Calculated properties

At the r²SCAN+rVV10 level, Cs<sub>2</sub>ZnSnTe<sub>4</sub> [No. 70] shows a formation enthalpy of -0.8 eV atom⁻¹.

At the GGA-PBEsol level, Y<sub>3</sub>AlSi<sub>5</sub> [No. 109] shows a formation enthalpy of -0.6 eV atom⁻¹.

At the r²SCAN+rVV10 level, W<sub>2</sub>P<sub>4</sub>TeSe<sub>3</sub> [No. 6] shows a formation enthalpy of -0.3 eV atom⁻¹.

According to r²SCAN, Mn<sub>3</sub>Fe<sub>4</sub>Co<sub>8</sub>Ge [No. 221] has a formation enthalpy of -0.2 eV atom⁻¹.

At the r²SCAN level, PdPt<sub>4</sub>S<sub>5</sub> [No. 66] shows a formation enthalpy of -0.5 eV atom⁻¹.

At the HSE level, Al(SeO<sub>4</sub>)F [No. 15] shows a formation enthalpy of -1.8 eV atom⁻¹.

At the r²SCAN+rVV10 level, IrBe2 [Cmcm] shows a formation enthalpy of -0.6 eV atom⁻¹.

At the r²SCAN+U level, CuNi<sub>3</sub>O<sub>4</sub> [No. 65] shows a formation enthalpy of -1.1 eV atom⁻¹.

According to r²SCAN, LuAgMg<sub>2</sub>S<sub>4</sub> [No. 65] has a formation enthalpy of -1.5 eV atom⁻¹.

According to r²SCAN+rVV10, TlBi [No. 123] has a formation enthalpy of 0.0 eV atom⁻¹.

At the r²SCAN+rVV10 level, HfZrBr<sub>8</sub> [No. 3] shows a formation enthalpy of -1.6 eV atom⁻¹.

According to r²SCAN, V2SiO5 [P-1] has a formation enthalpy of -2.8 eV atom⁻¹.

According to r²SCAN+rVV10, Hf<sub>2</sub>As<sub>3</sub>Se [No. 99] has a formation enthalpy of -1.0 eV atom⁻¹.

At the r²SCAN+rVV10 level, Rb<sub>2</sub>ZnSnTe<sub>4</sub> [No. 15] shows a formation enthalpy of -0.8 eV atom⁻¹.

According to r²SCAN, Be<sub>3</sub>SiO<sub>5</sub> [No. 4] has a formation enthalpy of -2.9 eV atom⁻¹.

At the GGA-PBEsol level, Heusler ScPd<sub>2</sub>Sn [No. 225] shows a formation enthalpy of -0.9 eV atom⁻¹.